## monoclinic ZrO(SO$_{4}$) (zirconium oxysulfate) [C2/c]
DFT (r2SCAN) results
C46: -33.8 GPa

## Rh2Ge3 [C2/m]
DFT (r2SCAN) results
reflectivity for light of wavelength 450 nm: 48 %
reflectivity for light of wavelength 550 nm: 51 %
reflectivity for light of wavelength 633 nm: 50 %
reflectivity for light of wavelength 650 nm: 50 %

## trigonal RbCaPuCl$_{6}$ [P$\bar{3}$1c]
hybrid DFT (HSE06) results
theoretical smallest direct band-gap energy E$_{g}$,dir: 3.71 eV

## orthorhombic Y$_{2}$Ru$_{2}$Al [Immm]
DFT (r2SCAN) results
ħω_p (intraband, unscreened): 3.52 eV
lowest principal unscreened plasma frequency: 2.87 eV
first (lowest) plasmon energy: 12.97 eV
total solar absorptance of an opaque surface: 42 %
visible transmittance T$_{vis}$ at a film thickness of 10 nm: 26 %
hyperbolic spectral bandwidth Δ(ħω): 0.00 eV

## monoclinic C$_{8}$H$_{6}$O$_{5}$Zn [C2/c]
r2SCAN+rVV10 results
formation energy from the elements: -0.6 eV atom⁻¹

## orthorhombic La$_{6}$Pd$_{5}$Pt [Immm]
DFT (r2SCAN) results
orbital-resolved DOS at E$_{F}$ for La 5d (eV⁻¹ per La atom): 0.95
orbital-resolved DOS at E$_{F}$ for La 4f (eV⁻¹ per La atom): 0.11
orbital-resolved DOS at E$_{F}$ for Pd 4d (eV⁻¹ per Pd atom): 0.18
orbital-resolved DOS at E$_{F}$ for Pt 5d (eV⁻¹ per Pt atom): 0.18

## SrLaPt2 [P4/mmm]
DFT (r2SCAN) results
ε$_{2}$^inter(3 eV): 11
ε$_{2}$^inter(5 eV): 7.5

## rhombohedral SrIn$_{12}$Bi$_{6}$ [R$\bar{3}$]
r2SCAN+rVV10 results
cell volume per atom: 30 A^3/atom

## Mg4Pt5Cu [P4/mmm]
DFT (r2SCAN) results
g(E$_{F}$): 0.26 per eV per atom

## tetragonal HfV$_{2}$Mn$_{3}$ [P4/mmm]
DFT (r2SCAN) results
C11: 174 GPa
C12: 29.4 GPa
C13: 49.9 GPa
C33: 181 GPa
C44: 73.2 GPa
C66: 62.3 GPa

## Bi2ZnRhO6 [R3]
DFT (r2SCAN) results
Rh-projected spin moment magnitude from a calculation with spin-orbit coupling: 0.34 μ_B
total spin mag. moment incl. SO coupling: 0.91 μB per formula unit

## Sr2InTeSe5 [Cmc21]
r2SCAN+rVV10 results
average Bader volume of Sr: 20.0 Å³
average Bader volume of In: 19.9 Å³
average Bader volume of Te: 25.7 Å³
average Bader volume of Se: 33.7 Å³